RPBE//r2SCAN+rVV10 run on Ni(111) with one atom added on the surface, reaction Ni* + CH3COOH(g) → Ni(CH3COO)(g) + 0.5 H2(g) at the added Ni atom (originally bonded to 3 Ni), cell area 1.30 nm² (remark: not checked against measurements) finished: overall reaction energy per atom removed = 1.86 eV
B3LYP-D4/C-PCM run on first transition state in the aqueous cleavage of the Ge-Si bond of Ge(OH)3-SiH3 (a cluster model of SiGe) by F⁻ with NH4⁺, 3 further explicit waters, etchant at 1 mol/L, its parts already together, associative path; at this point: Ge-F forms finished: Ge-Si distance (bond to the leaving group) = 2.379 Å, magnitude of the imaginary frequency = 51 cm-1, Ge-F distance (forming bond) = 2.521 Å, angle between the forming bond and the bond to the leaving group = 75 degrees
HSE06 hybrid DFT run on an adatom of Ni on free-standing monolayer PdS2 (pentagonal) (remark: such sites, shapes and spins missed their lab check) finished: net spin moment (charge +1) = 1 μB, distance from the Ni atom to its nearest neighbour, S (charge +1) = 2.35 Å, height of the Ni atom above the sheet's outer atomic plane (charge +1) = 0.86 Å, Bader charge of the Ni atom (charge +1) = 0.59 e, net spin moment (charge 0) = 2 μB, distance from the Ni atom to its nearest neighbour, S (charge 0) = 2.09 Å
TASK on r2SCAN+rVV10 geometries run on tetragonal PbTiO3(001) thin film (space group P4mm) with rhodium (001) top and bottom electrodes shorted together, 16 cation-plane slab terminated by TiO2 at the bottom and PbO at the top, Rh electrodes (fcc) strained in-plane to the film, abrupt interfaces, single domain, P down (toward the bottom interface) (remark: not checked against measurements; carriers spilled into the film in r2SCAN+rVV10, so barriers and fields reflect a pinned band edge, not the interface) finished: out-of-plane electric field in the film (negative if it opposes the polarization) = -5.1 MV/cm
DFT (PBEsol) run on Pt (platinum) in Fm-3m, No. 225, step along [010] on the (100) surface, vicinal (501), 9.8 Å terraces, step height 1 ML, no reconstruction, Pt site with CN = 9 for r_cut = 3.32 Å finished: outward displacement from the bulk site (normal to the vicinal surface) = 0.15 Å, mean change in its bond lengths from the bulk = 0.1 %, centre of its occupied d states (relative to the Fermi level) = -2.64 eV
DLPNO-CCSD(T)/CBS//B3LYP-D4 plus ωB97M-V/SMD solvation run on Hf–N bond scission by HF(aq) in the HfF3-NH2 cluster model of an oxidized Hf nitride surface, pathway with the entering group first bound to the metal, at 1 M etchant with 3 more explicit waters (remark: this method missed its lab check; includes the metal's uptake of water; the metal may hold too few waters) finished: Gibbs energy of the reactant complex relative to the separated reactants (25 °C) = -155.0 kJ/mol, Gibbs energy of the first transition state relative to the separated reactants (Hf-F forms and H transfer, 25 °C) = -113.3 kJ/mol, Gibbs energy of the intermediate relative to the separated reactants (with the bond whole and a new group other than water on the metal, 25 °C) = -197.4 kJ/mol, Gibbs energy of the second transition state relative to the separated reactants (Hf-N breaks, 25 °C) = -150.5 kJ/mol, Gibbs energy of the product complex relative to the separated reactants (25 °C) = -205.1 kJ/mol
rev-vdW-DF2//r2SCAN+rVV10 run on β-Si3N4(0001) terminated with 6.0 NH2/nm² and 6.0 NH/nm², etch step (*N)2(*NH)SiF + HCl(g) → (*N)(*NH)SiClF + *NH (HCl breaking the Si-N back bond (to *N)), cell area 1.50 nm² (remark: r2SCAN+rVV10 missed its lab check on barriers; a higher saddle may lie on the way; the saddle covers only a later part of the step) finished: activation barrier (from the adsorbed state) = 2.52 eV, transition-state energy (relative to the separated reactants) = 1.52 eV
r2SCAN+rVV10 run on otherwise H-covered Si(111), band of the antisymmetric deformation of SiH3 bonded to Si (4 modes per cell) at the reacting site after the step Si2H6(g) → SiH3* + SiH3* (at two neighbouring top atoms (bare Si and bare Si)), 1.2 nm² cell (remark: not checked against measurements; the product may have lower forms) finished: infrared intensity (per cell, field normal to the surface) = 0.3 km/mol